Relaxed structures from a DFT study of interstitial H near the interface of Si3N4 on the polar faces of GaN

They can include metastable forms and reference structures, such as a clean host or a free molecule. Learned potentials proposed many of the starting structures, and made any amorphous part.

A periodic cell (Ga75H22N146Si50, charge -1), relaxed in r2SCAN:
293
Lattice="11.4786 0 0 -0.4415 11.4701 0 -0.2932 -0.2245 23.9293" pbc="T T T"
H 7.37 10.246 0.033
N 10.143 1.222 0.454
N 0.01 6.608 0.544
N 9.158 4.395 0.694
N 1.68 0.419 0.847
N 6.992 1.95 0.795
N 3.836 2.685 0.795
N 0.746 3.554 0.837
N 6.117 4.966 0.764
N 10.532 9.626 0.788
N 3.049 5.763 0.856
N 8.289 7.347 0.938
N 5.252 8.074 0.916
N 2.157 8.841 0.864
N 4.295 11.101 0.859
N 7.421 10.391 1.029
Ga 8.732 2.493 1.261
Ga 10.123 7.827 1.347
Ga 9.235 10.967 1.337
Ga 0.392 1.668 1.354
Ga 5.679 3.153 1.393
Ga 2.581 4.063 1.435
Ga 10.933 4.862 1.418
Ga 4.742 6.249 1.413
Ga 1.768 7.011 1.357
Ga 0.836 10.169 1.4
Ga 6.535 0.263 1.459
Ga 3.354 0.911 1.483
Ga 7.828 5.553 1.463
Ga 3.902 9.325 1.528
Ga 6.989 8.604 1.576
N 0.35 1.732 3.335
N 8.791 2.496 3.275
N 10.959 4.822 3.339
N 1.685 7.077 3.348
N 10.101 7.84 3.311
N 9.22 10.932 3.311
N 6.536 0.188 3.409
N 3.465 0.946 3.422
N 5.648 3.248 3.359
N 2.568 3.99 3.387
N 7.867 5.542 3.383
N 4.808 6.308 3.384
N 3.906 9.355 3.438
N 0.81 10.116 3.371
N 6.997 8.606 3.476
Ga 1.673 0.444 3.999
Ga 10.089 1.232 4.001
Ga 7.008 1.99 3.966
Ga 3.897 2.732 4.033
Ga 0.801 3.501 3.99
Ga 9.204 4.26 3.985
Ga 6.095 5.018 4.018
Ga 3.017 5.794 3.976
Ga -0.058 6.592 4.016
Ga 8.348 7.326 4.02
Ga 2.114 8.849 4.027
Ga 10.527 9.637 3.983
Ga 7.456 10.421 4.019
Ga 5.226 8.071 4.069
Ga 4.343 11.154 4.063
N 7.007 1.984 5.934
N 0.809 3.504 5.945
N 9.212 4.268 5.933
N 3.019 5.797 5.94
N 10.525 9.641 5.938
N 1.686 0.453 5.964
N 10.092 1.219 5.962
N 3.902 2.741 5.979
N 6.115 5.024 5.957
N -0.07 6.576 5.961
N 8.342 7.337 5.957
N 5.227 8.089 5.997
N 2.127 8.869 5.97
N 7.456 10.412 5.964
N 4.345 11.159 6.002
Ga 6.562 0.206 6.609
Ga 3.445 0.963 6.628
Ga 0.38 1.729 6.63
Ga 8.762 2.488 6.595
Ga 5.673 3.239 6.601
Ga 2.574 4.017 6.603
Ga 10.978 4.779 6.59
Ga 7.883 5.547 6.568
Ga 4.783 6.29 6.597
Ga 1.71 7.079 6.593
Ga 10.1 7.872 6.605
Ga 7.008 8.621 6.58
Ga 3.893 9.369 6.612
Ga 0.806 10.145 6.623
Ga 9.217 10.906 6.622
N 8.764 2.495 8.544
N 5.67 3.235 8.547
N 10.992 4.78 8.536
N 7.883 5.562 8.502
N 4.793 6.282 8.535
N 1.716 7.086 8.529
N 10.106 7.903 8.548
N 7.008 8.629 8.515
N 3.895 9.361 8.544
N 6.557 0.197 8.564
N 3.448 0.967 8.576
N 0.393 1.726 8.595
N 2.578 4.013 8.556
N 0.816 10.146 8.581
N 9.221 10.904 8.578
Ga 9.207 4.3 9.141
Ga -0.061 6.593 9.127
Ga 8.335 7.351 9.133
Ga 5.243 8.082 9.121
Ga 10.094 1.223 9.203
Ga 6.999 1.982 9.202
Ga 3.901 2.748 9.231
Ga 6.133 5.015 9.167
Ga 3.018 5.797 9.19
Ga 2.134 8.864 9.219
Ga 7.448 10.396 9.204
Ga 4.326 11.147 9.181
Ga 1.71 0.434 9.288
Ga 0.835 3.51 9.251
Ga 10.556 9.674 9.299
N -0.079 6.624 11.033
N 8.343 7.371 11.044
N 5.267 8.053 11.036
N 10.079 1.233 11.137
N 9.201 4.341 11.063
N 6.148 4.988 11.112
N 3.014 5.805 11.123
N 4.297 11.111 11.106
N 1.72 0.416 11.247
N 7.008 1.976 11.165
N 3.905 2.76 11.18
N 0.831 3.524 11.245
N 2.152 8.845 11.161
N 7.438 10.398 11.17
N 10.574 9.731 11.323
Ga 6.485 0.172 11.733
Ga 8.797 2.559 11.706
Ga 10.966 4.867 11.669
Ga 7.873 5.622 11.745
Ga 4.806 6.278 11.686
Ga 10.09 7.892 11.742
Ga 7 8.585 11.719
Ga 3.953 9.293 11.712
Ga 5.673 3.225 11.796
Ga 1.661 7.052 11.759
Ga 3.483 0.959 11.886
Ga 0.37 1.697 11.86
Ga 2.61 4.062 11.926
Ga 9.154 10.984 11.873
Ga 0.956 10.106 12.066
H 3.614 1.074 13.439
H 0.264 1.472 13.396
N 9.068 2.917 13.549
N 6.163 0.088 13.573
N 10.807 5.206 13.604
N 5.033 6.16 13.565
N 1.351 7.142 13.631
N 9.971 7.819 13.634
N 6.989 8.286 13.608
N 4.098 8.735 13.623
N 8.095 5.747 13.669
N 2.945 4.321 13.791
N 9.133 -0.067 13.931
N 5.624 3.192 13.903
H 0.016 4.549 14.01
H 4.228 9.663 14.05
N 1.634 9.804 14
H 6.584 3.514 14.083
Si 9.19 4.547 14.095
Si 8.387 7.417 14.183
Si 5.465 7.67 14.218
Si 4.532 4.745 14.335
Si -0.219 6.863 14.258
Si 2.428 8.268 14.382
H 0.504 2.608 14.462
H 9.408 10.866 14.46
Si 7.036 11.18 14.605
Si 5.779 1.429 14.664
Si 8.993 1.665 14.704
N 0.594 3.371 15.136
N 7.429 1.369 15.274
Si 2.2 3.914 15.278
Si 1.116 10.524 15.414
N 1.655 0.757 15.594
N 3.421 2.781 15.843
N 9.23 4.253 15.761
N -0.595 10.527 15.807
N 4.801 0.6 15.948
N 10.226 1.759 15.933
N 2.869 7.783 15.881
N 5.62 7.756 15.933
N 8.451 7.891 15.889
N 6.647 10.219 15.938
N 4.642 4.984 16.037
N -0.393 6.832 16.016
Si 10.683 3.414 16.178
Si 0.034 0.717 16.349
Si 3.121 1.229 16.384
H 9.119 5.06 16.365
N 1.901 5.202 16.447
Si 6.997 8.61 16.469
Si 4.17 8.024 16.841
H 6.976 3.347 16.859
Si 4.62 3.489 16.888
Si 9.818 7.655 16.914
Si 5.344 10.941 16.889
N 1.521 9.957 17.148
Si 3.405 5.472 17.186
Si 0.48 5.79 17.163
N 6.175 2.939 17.324
N 4.258 9.675 17.502
Si -0.167 10.15 17.45
N 11.054 4.236 17.608
H 6.806 6.094 17.784
N 2.804 1.214 18.019
N 10.345 8.935 18.033
N -0.069 0.292 18.08
N 9.395 6.481 18.08
N 3.975 6.773 18.125
N 6.849 0.198 18.207
H 9.042 2.097 18.208
N 3.58 4 18.195
N 7.03 8.825 18.179
Si 2.762 9.953 18.345
H 4.84 1.408 18.548
Si 6.222 1.797 18.629
N 0.585 6.78 18.619
Si 7.909 6.065 18.759
Si 2.726 2.642 18.882
Si 7.359 10.412 18.931
N 9.633 2.21 19.034
Si 10.034 3.912 19.03
N 8.344 4.503 19.324
Si 10.37 0.707 19.409
Si 10.539 6.53 19.389
H 4.826 11.028 19.406
N 8.963 10.713 19.529
Si 6.416 8.197 19.742
N 2.07 8.94 19.667
Si 10.046 9.312 19.723
Si 4.203 6.229 19.801
N 1.297 3.003 19.916
N 3.972 10.763 19.895
Si 1.564 7.282 19.977
N 10.903 4.975 20.071
N 6.419 2.581 20.176
N 5.377 4.918 20.192
N 7.417 6.892 20.222
N 3.709 2.268 20.258
N 2.514 5.849 20.291
N 9.828 7.761 20.349
N 6.611 9.796 20.326
Si 7.082 4.162 20.413
N 4.815 7.844 20.369
Si 1.104 4.622 20.584
N 2.05 0.237 20.682
Si 4.89 3.326 20.712
Si 3.69 0.674 20.755
N -0.212 9.874 20.865
Si 1.096 1.612 21.044
Si 1.521 10.017 20.953
N 10.924 0.988 21.13
Si 4.371 9.377 21.08
H -0.559 10.769 21.238
Si 8.609 7.361 21.481
N 0.636 7.339 21.579
H 0.056 8.179 21.557
Si 7.135 10.061 21.919
N 2.899 9.691 22.085
N 8.279 0.252 22.213
N 7.337 4.309 22.164
N 0.733 4.803 22.308
N 4.114 0.855 22.421
N 4.571 3.559 22.4
N 9.496 6.014 22.374
N 8.074 8.705 22.357
N 5.374 10.013 22.422
Si 9.741 1.248 22.502
N 1.657 2.293 22.538
N 10.077 3.024 22.54
H 5.437 6.095 22.581
Si -0.209 6.205 22.643
H 7.519 0.785 22.658
Si 8.938 4.386 22.842
Si 5.767 4.701 22.939
Si 3.434 2.352 22.986
Si 0.36 3.334 23.043
Si 3.966 10.779 23.064
H 10.187 9.401 23.695
H 5.001 7.922 23.828
H 1.961 8.652 23.772
H 7.932 7.294 23.858

A periodic cell (Ga75H22N146Si50, charge +1), relaxed in HSE06:
293
Lattice="11.4786 0 0 -0.4415 11.4701 0 -0.2932 -0.2245 23.9293" pbc="T T T"
H 7.245 10.271 0.057
N 10.16 1.204 0.454
N 0.03 6.594 0.522
N 9.178 4.381 0.693
N 6.105 4.942 0.742
N 6.998 1.936 0.801
N 3.853 2.664 0.81
N 0.761 3.534 0.836
N 10.536 9.612 0.798
N 4.285 11.086 0.823
N 1.684 0.407 0.869
N 3.054 5.747 0.866
N 8.296 7.333 0.93
N 5.259 8.057 0.929
N 2.164 8.834 0.858
N 7.412 10.381 1.041
Ga 8.738 2.476 1.27
Ga 10.13 7.813 1.348
Ga 9.231 10.945 1.337
Ga 0.4 1.653 1.376
Ga 5.694 3.137 1.416
Ga 10.954 4.85 1.418
Ga 7.829 5.539 1.448
Ga 4.742 6.24 1.424
Ga 1.78 7.005 1.36
Ga 0.839 10.155 1.411
Ga 6.526 0.253 1.474
Ga 3.358 0.881 1.5
Ga 2.588 4.052 1.451
Ga 3.907 9.313 1.53
Ga 6.996 8.589 1.586
N 0.351 1.727 3.347
N 8.793 2.49 3.276
N 10.966 4.817 3.335
N 1.69 7.073 3.349
N 10.105 7.83 3.311
N 9.218 10.924 3.311
N 6.53 0.185 3.419
N 3.469 0.937 3.431
N 5.651 3.244 3.368
N 2.571 3.982 3.396
N 7.867 5.533 3.37
N 4.811 6.301 3.389
N 3.907 9.352 3.44
N 0.811 10.109 3.38
N 7.001 8.598 3.484
Ga 1.674 0.436 4.006
Ga 10.088 1.224 4.003
Ga 7.01 1.984 3.972
Ga 3.899 2.725 4.041
Ga 0.803 3.497 3.999
Ga 9.207 4.257 3.981
Ga 6.099 5.016 4.023
Ga 3.019 5.79 3.98
Ga -0.053 6.587 4.016
Ga 8.351 7.317 4.019
Ga 2.116 8.845 4.033
Ga 10.527 9.63 3.986
Ga 7.455 10.415 4.021
Ga 5.227 8.067 4.071
Ga 4.342 11.146 4.076
N 7.005 1.984 5.939
N 9.213 4.271 5.932
N 3.018 5.8 5.946
N 10.526 9.642 5.944
N 1.684 0.453 5.974
N 10.091 1.22 5.964
N 3.9 2.74 5.986
N 0.807 3.507 5.954
N 6.113 5.028 5.963
N -0.069 6.578 5.962
N 8.343 7.338 5.959
N 5.225 8.09 6.002
N 2.126 8.87 5.979
N 7.453 10.411 5.97
N 4.341 11.157 6.015
Ga 6.559 0.206 6.607
Ga 3.443 0.963 6.629
Ga 0.378 1.73 6.628
Ga 8.762 2.492 6.589
Ga 5.672 3.242 6.597
Ga 2.573 4.022 6.601
Ga 10.977 4.786 6.59
Ga 7.883 5.55 6.564
Ga 4.78 6.295 6.6
Ga 1.708 7.08 6.594
Ga 10.101 7.872 6.604
Ga 7.005 8.619 6.579
Ga 3.891 9.367 6.618
Ga 0.806 10.146 6.628
Ga 9.215 10.908 6.616
N 8.758 2.505 8.543
N 5.667 3.244 8.548
N 10.989 4.798 8.543
N 7.88 5.573 8.501
N 4.787 6.297 8.548
N 1.713 7.095 8.536
N 6.998 8.633 8.522
N 6.548 0.201 8.568
N 3.445 0.973 8.586
N 0.389 1.733 8.602
N 2.574 4.025 8.559
N 10.107 7.909 8.555
N 3.89 9.364 8.558
N 0.816 10.156 8.601
N 9.216 10.915 8.576
Ga 9.203 4.31 9.127
Ga -0.057 6.608 9.14
Ga 8.334 7.361 9.124
Ga 5.236 8.093 9.135
Ga 10.086 1.235 9.193
Ga 6.993 1.986 9.188
Ga 3.896 2.76 9.21
Ga 0.829 3.522 9.235
Ga 6.13 5.027 9.15
Ga 3.01 5.809 9.19
Ga 2.132 8.864 9.223
Ga 7.445 10.402 9.186
Ga 4.32 11.148 9.176
Ga 1.707 0.45 9.288
Ga 10.546 9.683 9.284
N 8.343 7.394 11.042
N 10.065 1.258 11.136
N 9.194 4.36 11.053
N 6.143 5.005 11.101
N 3.004 5.822 11.135
N -0.063 6.651 11.063
N 5.25 8.074 11.074
N 4.283 11.106 11.12
N 6.992 1.975 11.161
N 3.895 2.776 11.171
N 0.821 3.544 11.232
N 2.145 8.846 11.184
N 7.436 10.408 11.157
N 1.728 0.444 11.285
N 10.557 9.755 11.323
Ga 10.956 4.884 11.647
Ga 6.486 0.165 11.71
Ga 8.775 2.582 11.69
Ga 7.869 5.643 11.718
Ga 4.799 6.28 11.674
Ga 10.088 7.912 11.739
Ga 7.002 8.605 11.707
Ga 3.928 9.294 11.746
Ga 3.508 0.984 11.842
Ga 0.351 1.73 11.847
Ga 5.67 3.244 11.758
Ga 1.673 7.065 11.815
Ga 2.594 4.074 11.897
Ga 9.132 11.014 11.853
Ga 0.929 10.116 12.009
H 0.2 1.542 13.391
N 6.112 -0.001 13.547
H 3.887 1.181 13.454
N 8.956 2.977 13.541
N 10.79 5.22 13.584
N 8.077 5.803 13.641
N 5.016 6.148 13.565
N 9.988 7.838 13.643
N 6.985 8.322 13.609
N 1.396 7.139 13.742
N 2.923 4.32 13.775
N 4.049 8.699 13.752
N 9.021 0.02 13.945
N 5.567 3.18 13.856
H -0.021 4.556 13.997
N 1.569 9.819 13.974
H 6.533 3.439 14.082
Si 9.15 4.598 14.073
H 4.244 9.638 14.123
Si 8.393 7.444 14.167
Si 5.493 7.644 14.187
Si 4.523 4.71 14.297
Si -0.225 6.853 14.261
H 0.452 2.676 14.435
Si 5.569 1.357 14.51
Si 2.378 8.338 14.489
H 9.32 10.995 14.487
Si 6.957 11.21 14.631
Si 8.84 1.738 14.689
N 0.558 3.404 15.145
N 7.246 1.414 15.252
Si 2.171 3.94 15.252
Si 0.892 10.592 15.265
N 1.521 0.806 15.494
N 9.206 4.34 15.739
N 10.67 10.656 15.683
N 3.38 2.768 15.807
N 4.661 0.521 15.892
N 10.092 1.848 15.909
N 5.69 7.695 15.901
N 8.457 7.894 15.885
N 4.644 4.936 16.014
N -0.389 6.802 16.011
N 6.598 10.251 15.99
Si 3.025 1.202 16.227
Si 10.616 3.472 16.15
N 2.79 8.012 16.191
Si -0.102 0.814 16.268
H 9.063 5.132 16.35
N 1.934 5.232 16.438
Si 7.022 8.635 16.464
H 6.611 2.263 16.738
Si 4.596 3.434 16.831
Si 9.817 7.609 16.897
Si 4.37 7.934 16.9
N 1.272 10.014 16.908
Si 5.213 10.899 16.891
Si 3.434 5.411 17.203
Si 0.473 5.754 17.154
Si -0.374 10.212 17.306
N 5.959 2.657 17.441
N 4.209 9.598 17.486
N 11.065 4.212 17.599
Si 2.487 9.147 17.618
H 6.858 6.064 17.789
N 2.61 1.31 17.878
N 10.288 8.934 17.949
N -0.128 0.334 17.999
N 9.446 6.451 18.088
N 4.082 6.692 18.12
H 1.943 0.637 18.229
N 3.621 3.969 18.17
N 6.987 8.831 18.181
N 6.601 0.192 18.317
H 8.972 2.135 18.337
N 0.611 6.743 18.582
Si 7.965 6.035 18.76
Si 6.053 1.761 18.89
Si 2.848 2.648 18.877
Si 10.079 3.9 19.041
Si 7.287 10.41 18.97
N 9.663 2.216 19.08
H 4.781 10.831 19.27
Si 10.37 0.7 19.411
N 8.421 4.501 19.355
Si 10.598 6.492 19.403
N 2.113 8.802 19.375
N 8.946 10.714 19.472
Si 10.074 9.3 19.642
N 4.286 1.987 19.772
Si 4.279 6.188 19.824
Si 6.474 8.14 19.758
Si 1.607 7.221 19.933
N 1.616 2.98 20.043
N 11.024 4.918 20.059
N 4.19 10.693 20.064
N 5.441 4.847 20.172
N 7.48 6.844 20.223
N 6.601 2.568 20.294
N 2.58 5.81 20.255
N 9.881 7.762 20.326
N 4.884 7.774 20.375
N 6.668 9.717 20.381
N 2.192 0.279 20.511
Si 7.173 4.19 20.458
Si 1.226 4.609 20.62
N -0.05 9.886 20.591
Si 1.706 10 20.634
Si 3.863 0.557 20.713
Si 5.026 3.257 20.722
N 11.003 0.956 21.108
Si 1.183 1.544 21.066
Si 4.501 9.335 21.09
H -0.398 10.7 21.106
N 0.685 7.29 21.515
Si 8.682 7.331 21.477
H 0.145 8.155 21.484
N 2.939 9.65 21.956
Si 7.2 9.997 21.972
N 8.343 0.196 22.215
N 7.35 4.342 22.196
N 4.518 3.494 22.33
N 0.804 4.763 22.316
N 9.559 5.97 22.333
N 4.131 0.843 22.382
N 8.151 8.65 22.374
Si 9.788 1.215 22.526
N 10.107 2.993 22.533
H 5.345 6.033 22.535
N 5.432 9.929 22.498
H 7.581 0.734 22.646
N 1.678 2.215 22.57
Si -0.156 6.17 22.631
Si 8.97 4.366 22.859
Si 5.741 4.671 22.929
Si 3.431 2.29 23.031
Si 0.382 3.296 23.048
Si 3.981 10.731 23.025
H 10.187 9.38 23.709
H 5.012 7.92 23.844
H 1.959 8.654 23.768
H 7.945 7.307 23.855

A periodic cell (Ga75H22N146Si50, charge -1), relaxed in HSE06:
293
Lattice="11.4786 0 0 -0.4415 11.4701 0 -0.2932 -0.2245 23.9293" pbc="T T T"
H 7.18 10.318 0.069
N 10.156 1.225 0.48
N 0.003 6.617 0.536
N 9.158 4.398 0.694
N 6.092 4.975 0.73
N 6.994 1.962 0.831
N 3.845 2.685 0.834
N 10.525 9.632 0.799
N 4.293 11.112 0.845
N 1.676 0.426 0.903
N 0.737 3.559 0.862
N 3.036 5.763 0.886
N 8.282 7.356 0.935
N 5.245 8.08 0.92
N 2.154 8.852 0.863
N 7.397 10.407 1.049
Ga 8.738 2.495 1.263
Ga 1.76 7.026 1.345
Ga 10.111 7.833 1.342
Ga 9.215 10.966 1.323
Ga 0.389 1.673 1.383
Ga 5.685 3.169 1.402
Ga 2.572 4.063 1.449
Ga 10.929 4.877 1.416
Ga 7.813 5.563 1.432
Ga 4.732 6.264 1.402
Ga 0.83 10.168 1.404
Ga 6.512 0.277 1.48
Ga 3.363 0.895 1.496
Ga 3.899 9.34 1.518
Ga 6.982 8.612 1.572
N 8.788 2.504 3.283
N 10.952 4.833 3.341
N 1.678 7.086 3.347
N 10.094 7.845 3.313
N 9.209 10.936 3.31
N 6.524 0.202 3.431
N 3.463 0.95 3.438
N 0.342 1.74 3.359
N 5.644 3.262 3.367
N 2.561 3.993 3.4
N 7.858 5.547 3.364
N 4.804 6.316 3.381
N 3.9 9.365 3.439
N 0.8 10.119 3.382
N 6.991 8.613 3.479
Ga 1.667 0.448 3.994
Ga 10.079 1.234 4.001
Ga 7.004 2.002 3.963
Ga 3.893 2.738 4.032
Ga 0.791 3.511 3.993
Ga 9.196 4.271 3.975
Ga 6.091 5.031 4.011
Ga 3.011 5.803 3.961
Ga -0.064 6.602 4.01
Ga 8.34 7.33 4.006
Ga 2.109 8.856 4.021
Ga 10.515 9.643 3.978
Ga 7.448 10.428 4.013
Ga 5.219 8.081 4.06
Ga 4.336 11.158 4.07
N 7.002 1.993 5.937
N 0.8 3.512 5.95
N 9.205 4.277 5.929
N 3.014 5.804 5.934
N 10.517 9.648 5.939
N 1.679 0.458 5.967
N 10.083 1.224 5.965
N 3.898 2.747 5.981
N 6.11 5.033 5.955
N -0.076 6.583 5.959
N 8.336 7.343 5.951
N 5.222 8.097 5.995
N 2.122 8.875 5.971
N 7.449 10.418 5.965
N 4.339 11.164 6.011
Ga 6.557 0.213 6.6
Ga 3.439 0.968 6.619
Ga 0.372 1.733 6.62
Ga 8.757 2.497 6.588
Ga 5.669 3.248 6.591
Ga 2.568 4.025 6.588
Ga 10.969 4.789 6.581
Ga 7.878 5.556 6.558
Ga 4.777 6.298 6.583
Ga 1.704 7.084 6.579
Ga 10.093 7.879 6.595
Ga 7.003 8.627 6.569
Ga 3.887 9.374 6.605
Ga 0.798 10.15 6.614
Ga 9.209 10.911 6.617
N 8.758 2.503 8.541
N 5.667 3.243 8.541
N 2.57 4.019 8.545
N 10.983 4.789 8.531
N 7.878 5.571 8.494
N 4.789 6.291 8.527
N 1.709 7.089 8.519
N 10.102 7.909 8.543
N 7.005 8.637 8.511
N 3.891 9.368 8.543
N 6.551 0.204 8.561
N 3.444 0.97 8.571
N 0.385 1.729 8.59
N 0.809 10.149 8.58
N 9.212 10.911 8.578
Ga 9.2 4.308 9.131
Ga 6.13 5.025 9.149
Ga -0.066 6.6 9.117
Ga 8.331 7.358 9.121
Ga 5.241 8.09 9.106
Ga 10.085 1.23 9.193
Ga 6.994 1.986 9.19
Ga 3.895 2.754 9.204
Ga 0.825 3.516 9.228
Ga 3.013 5.803 9.168
Ga 2.129 8.864 9.198
Ga 7.44 10.405 9.197
Ga 4.323 11.154 9.172
Ga 1.705 0.44 9.271
Ga 10.546 9.68 9.287
N -0.081 6.63 11.03
N 8.344 7.38 11.035
N 5.267 8.064 11.026
N 10.067 1.243 11.132
N 9.193 4.351 11.055
N 6.147 4.999 11.098
N 3.01 5.809 11.103
N 2.151 8.836 11.147
N 4.294 11.115 11.107
N 1.72 0.419 11.239
N 6.999 1.979 11.159
N 3.899 2.764 11.154
N 0.819 3.526 11.221
N 7.426 10.412 11.172
N 10.562 9.742 11.322
Ga 6.476 0.183 11.744
Ga 8.786 2.571 11.697
Ga 10.957 4.87 11.654
Ga 7.871 5.635 11.74
Ga 4.803 6.288 11.658
Ga 1.658 7.045 11.745
Ga 10.087 7.898 11.736
Ga 7.004 8.594 11.704
Ga 3.949 9.295 11.686
Ga 0.362 1.701 11.835
Ga 5.666 3.234 11.753
Ga 3.482 0.97 11.862
Ga 2.596 4.061 11.878
Ga 9.136 11.002 11.868
Ga 0.951 10.101 12.018
H 3.648 1.122 13.431
H 0.255 1.459 13.377
N 9.026 2.949 13.537
N 5.016 6.164 13.538
N 6.122 0.123 13.592
N 10.809 5.203 13.59
N 1.373 7.111 13.645
N 9.987 7.816 13.628
N 7.003 8.298 13.589
N 4.112 8.735 13.619
N 2.921 4.295 13.745
N 8.095 5.773 13.666
N 5.588 3.205 13.871
N 9.053 0.004 13.954
H -0.003 4.532 14.002
H 4.247 9.67 14.025
N 1.65 9.771 13.95
H 6.548 3.511 14.065
Si 9.185 4.57 14.088
Si 8.399 7.437 14.185
Si 5.499 7.665 14.197
Si 4.518 4.712 14.261
Si -0.221 6.845 14.259
Si 2.46 8.254 14.32
H 0.469 2.582 14.433
H 9.337 10.954 14.488
Si 5.697 1.464 14.646
Si 8.928 1.729 14.719
Si 6.981 11.257 14.652
N 0.571 3.336 15.111
Si 2.156 3.925 15.235
N 7.342 1.466 15.3
Si 1.059 10.473 15.338
N 1.661 0.706 15.569
N 9.243 4.261 15.743
N 10.811 10.569 15.698
N 3.068 7.631 15.799
N 10.196 1.764 15.908
N 3.401 2.906 15.889
N 4.575 5.088 15.941
N 5.705 7.803 15.903
N 8.464 7.931 15.885
N 4.728 0.66 15.969
N -0.415 6.807 16.007
N 6.62 10.311 15.995
Si 10.665 3.401 16.167
Si 0.004 0.719 16.278
Si 3.081 1.325 16.303
N 1.83 5.223 16.348
H 9.074 5.024 16.385
Si 3.256 6.083 16.52
Si 7.039 8.694 16.484
H 6.539 2.582 16.855
Si 9.808 7.626 16.916
Si 4.347 8.098 16.89
N 1.384 9.685 16.894
Si 5.27 10.992 16.947
Si 4.46 3.73 16.984
Si 0.434 5.759 17.172
Si -0.232 10.098 17.32
N 4.169 9.698 17.392
N 5.822 2.834 17.539
N 11.079 4.192 17.601
H 6.848 6.078 17.784
N 2.457 1.62 17.864
N 0.002 0.271 18.016
N 3.939 6.76 17.971
N 10.284 8.936 17.983
N 9.432 6.446 18.087
H 1.744 0.975 18.197
N 6.97 8.884 18.181
Si 2.592 9.807 18.162
N 6.645 0.269 18.294
N 3.564 4.186 18.379
N 0.6 6.777 18.585
H 2.42 11.16 18.556
Si 7.941 6.052 18.775
Si 5.987 1.768 18.9
Si 2.822 2.79 18.987
Si 10.058 3.907 19.017
Si 7.285 10.451 18.985
N 9.705 2.22 19.094
N 8.388 4.487 19.336
Si 10.435 0.688 19.389
Si 4.027 5.658 19.365
Si 10.585 6.53 19.408
H 8.764 2.175 19.481
N 8.974 10.762 19.451
N 2.086 8.87 19.582
Si 10.061 9.332 19.68
N 4.248 2.009 19.802
Si 6.379 8.17 19.786
Si 1.626 7.24 19.955
N 1.557 3.003 20.127
N 5.427 4.757 20.136
N 10.964 4.947 20.053
N 4.232 10.734 20.061
N 2.484 5.763 20.246
N 7.441 6.856 20.22
N 6.632 2.509 20.325
N 9.844 7.782 20.335
N 4.825 7.865 20.33
Si 7.13 4.187 20.429
N 6.798 9.722 20.395
N 2.181 0.296 20.631
Si 1.141 4.631 20.632
Si 3.893 0.522 20.712
N -0.103 9.895 20.722
Si 5.057 3.188 20.781
Si 1.668 10.029 20.847
Si 4.447 9.377 21.04
Si 1.179 1.555 21.136
N 11.005 0.954 21.158
H -0.471 10.725 21.196
N 0.649 7.29 21.528
Si 8.631 7.345 21.472
H 0.118 8.161 21.489
Si 7.185 9.989 21.994
N 2.912 9.65 22.109
N 8.36 0.198 22.245
N 7.329 4.347 22.182
N 0.747 4.784 22.338
N 9.523 5.982 22.345
N 4.143 0.872 22.409
N 4.522 3.501 22.365
N 8.127 8.627 22.442
Si 9.79 1.217 22.526
H 5.322 6.064 22.49
N 5.447 9.958 22.512
H 7.582 0.746 22.629
N 1.665 2.244 22.636
N 10.085 3 22.553
Si -0.201 6.192 22.629
Si 8.944 4.378 22.846
Si 5.724 4.712 22.902
Si 3.428 2.295 23.047
Si 4.003 10.751 23.027
Si 0.358 3.318 23.069
H 10.168 9.389 23.709
H 4.998 7.959 23.834
H 1.981 8.696 23.772
H 7.941 7.368 23.857
